bare (0001) β-Si3N4, N atom (in C4H11NSi; bonded to 2 C and Si, and to Si of the surface) of reacted SiMe3(NMe2) (split into C4H11NSi (on N and Si), H (on N) and CH3 (on Si)), 0.67 nm⁻² coverage by PBEsol ΔSCF on r2SCAN+rVV10 geometries (remark: its lab check passed, but had no case like this; the surface is metastable, as it has a lower form; other products may be lower) => E_B(N 1s) (adsorbate-free surface E_vac = 0, calibrated to one experimental line) 406.61 eV, ΔBE(N 1s) vs. the substrate peak 3.79 eV
(101) face of alpha-cristobalite SiO2 carrying 4.9 hydroxyls per square nanometre as single silanols, N atom (in BClH2N; bonded to 2 H and B; accepting an H bond from O, donating an H bond to O) of the adsorbed product of the step O-BCl2* + NH3 → O-BCl(NH2)* + HCl (earlier: BCl3 binds at O-H and loses Cl as HCl), 0.61 nm⁻² coverage by PBEsol ΔSCF on r2SCAN+rVV10 geometries (remark: its lab check passed, but had no case like this; the product may have lower forms) => E_B(N 1s) (adsorbate-free surface E_vac = 0, calibrated to one experimental line) 405.10 eV